DFT results

Crystal  Symmetry  System  Functional  Remark  Result
tetragonal V5S4  I4/m  Ni dopant on a vanadium site (Ni_V) (7-fold site), 1-in-15 replacement  SOGGA  -  mean density of states in a window of roughly ±0.4 eV centred on EF 0.578 states/eV per atom
cubic Mg2VO4  Fd-3m  -  DFT-PBEsol  -  mean density of states in a window of roughly ±0.4 eV centred on EF 0.370 states/eV per atom; spin polarization ratio near the Fermi energy 99.85 %; Voigt–Reuss–Hill shear modulus 76.35 GPa; aggregate Young's modulus Y (VRH) 198.1 GPa; elastic tensor component C11 244.4 GPa; elastic tensor component C12 122.3 GPa
trigonal VSnS3Te  P3m1  -  MGGAC  -  mean density of states in a window of roughly ±0.4 eV centred on EF 0.243 states/eV per atom; spin polarization ratio near the Fermi energy 70.58 %; highest spin magnetic moment among all atomic sites 1.575 Bohr magnetons
rhombohedral Zr6BI12  R-3  Nb dopant on a Zr site (Nb_Zr), 1-in-12 replacement  DFT-PBEsol  doubtful: the average over energy may be far from the value at the Fermi level itself, and can even change the other way  mean density of states in a window of roughly ±0.4 eV centred on EF 0.235 states/eV per atom
monoclinic Ti4Nb2CN5  C2/m  Cl dopant on a N site (Cl_N) (site 3 of 3), 1-in-15 replacement  DFT-r2SCAN  -  mean density of states in a window of roughly ±0.4 eV centred on EF 0.403 states/eV per atom
Mo3RuC2N2  P-3m1  W substituting for Mo (next to 3 C and 3 N), 1 in 12  DFT-HSE06  doubtful: the cells may differ in a second way, such as a distortion that only some of them made, so their differences needn't come from the stated change  mean density of states in a window of roughly ±0.4 eV centred on EF 0.328 states/eV per atom
AuCu I  -  In dopant on an Au site (In_Au), 1-in-16 replacement  rMS-RPBEl  -  mean density of states in a window of roughly ±0.4 eV centred on EF 0.300 states/eV per atom
Ba4GeP  P4/mmm  -  DFT-HSE06  doubtful: the average over energy may be far from the value at the Fermi level itself, and can even change the other way  mean density of states in a window of roughly ±0.4 eV centred on EF 0.462 states/eV per atom
trigonal ordered Hf0.8Ti0.2Se2  P-3m1  neutral Se vacancy (V_Se) (site 1 of 5), simulation box of 45 atoms  rVV10  -  mean density of states in a window of roughly ±0.4 eV centred on EF 0.350 states/eV per atom
tetragonal ordered Mg0.5Zn0.5Ga3  P4/mmm  -  SG4  -  mean density of states in a window of roughly ±0.4 eV centred on EF 0.365 states/eV per atom
TiAl2  Cmmm  Na substituting for Ti, 1 in 12  r²SCAN+D3(BJ)  -  mean density of states in a window of roughly ±0.4 eV centred on EF 0.460 states/eV per atom
tetragonal Ca2Pt4CuSi3  P-4m2  -  TM  -  mean density of states in a window of roughly ±0.4 eV centred on EF 0.519 states/eV per atom